DFT results

amorphous SiO2 with 4.1 OH per nm², C atom (in a molecule with no bond to the surface; bonded to H and 2 N) of intact adsorbed imidazole, coverage 0.69 per nm²
functional: r2SCAN ΔSCF on r2SCAN+rVV10 geometries
remark: its lab check passed, but had no case like this; one small patch, and a learned potential made the glass; the surface is metastable, as it has a lower form
C 1s XPS peak position on a binding-energy scale zeroed at the adsorbate-free surface's vacuum level and calibrated with one measured line: 291.83 eV